Calculated properties

We ran DFT-r2SCAN on an SnS-type monolayer of PbSnSe2 (Sn and Se above, Pb and Se below) (relaxed from a polar start) (remark: not checked against measurements) and found that its lattice constant along the armchair axis is 4.465 Å, its lattice constant along the zigzag axis is 4.295 Å, its thickness between its outer atomic planes is 2.86 Å, its polar displacement of the metals along the armchair axis is 0.275 Å, its in-plane 2D polarization is 221 pC/m and its electrostatic potential step (vacuum above minus below) is -0.649 V.
When monolayer SnSiSSe adopting the SnS structure, with Si and S located above Sn and Se (after relaxation of an initially polar structure) is calculated with r2SCAN+rVV10 (remark: not checked against measurements; another form is lower than the polar one), the lattice constant along the armchair axis is 4.904 Å, the lattice constant along the zigzag axis is 3.639 Å, the thickness between its outer atomic planes is 2.77 Å, the polar displacement of the metals along the armchair axis is 0.745 Å, the in-plane 2D polarization is 530 pC/m and the electrostatic potential step (vacuum above minus below) is -1.001 V.